formula	symmetry	system	method	electron work function [eV]
cubic ZrIr	Pm-3m	(111) facet, top layer half a layer of Ir, then Zr	r²SCAN	3.76
monoclinic YMn8Fe4	Cm	(100) facet, top layer YMn4, then Mn	r²SCAN	3.98
orthorhombic YPdGa	Pnma	(100) facet, top layer half a layer of Y, then Y	r²SCAN	2.84
tetragonal Ti2Ni2Ir2ZnAl	P-4m2	(001) facet, top layer NiIr, then TiAl	r²SCAN	4.65
C15 ZrCo2	Fd-3m	(111) facet, top layer half a layer of Zr, then Co	r²SCAN	3.96
Fe7Co	R-3m	(10-11) surface, ending in half a plane of Fe over Fe, Fe, Fe and Co	r²SCAN	3.91
monoclinic YFeSi2	P21/m	(10-1) facet, top layer Y, then Fe	r²SCAN	2.92
Hf4NbC5	R-3m	(10-110) surface, ending in Hf4NbC5 over Hf4NbC5	r²SCAN	3.81